HSE06 on r²SCAN geometries predicts that a Zn atom (bonded to 4 O; 3.44 Å from the defect) at an O vacancy holding one H (charge -1; as H on metal; the missing O was bonded to 4 Zn; nearest metals Zn at 1.8 Å, Zn at 1.9 Å, Zn at 2.2 Å, Zn at 2.8 Å and Zn at 3.4 Å) in indium zinc oxide (amorphous, 1 In per 5 Zn) (remark: such values missed their lab check; a learned potential made the glass; it may ionize in a larger cell; metals trap two of the electrons, and in HSE06 such forms are almost never as stable as charge +1) has a QCC C_Q for Zn-67 of 22.9 MHz. LAK on r²SCAN geometries predicts that a Zn atom (bonded to 4 O; 3.07 Å from the defect) at interstitial H (charge -1; as H on metal; nearest metals Zn at 1.7 Å, Zn at 1.7 Å, Zn at 2.4 Å, Zn at 3.1 Å and In at 3.1 Å) in amorphous In-Ga-Zn oxide (In:Ga:Zn = 1:3:2) (remark: such values missed their lab check; a learned potential made the glass; usually not the lowest form at this charge) has a QCC C_Q for Zn-67 of 20.5 MHz.